Computed values

formula	space group	method	energy of mixing from AlP and AlAs in the F-43m structure [meV/atom]
Al2AsP	P-4m2	DFT (r2SCAN)	6.964